{"compound": "non-crystalline GeS2", "system": "one Ne atom, at one cell's bottleneck, centred 2.39 Å from the nearest atom of the undisturbed glass, closest contact Ne to S 2.75 Å, at the transition state", "method": "r²SCAN+rVV10", "remark": "a learned potential made the glass; the barrier is only a lower bound for its path; the top is approximate, as no saddle converged", "highest harmonic frequency of the guest (host atoms fixed) [cm⁻¹]": 200, "2nd highest harmonic vibrational wavenumber of the guest in the rigid glass [cm⁻¹]": 90}